Simulation summary

We ran BEEF-vdW on Zn substituting for Tl (site 1 of 2) in RbTlBr3 (R-3) (1 in 6) (remark: doubtful: it includes the strain energy of another functional's geometry) and found that its substitution energy E_sub is 0.2 eV.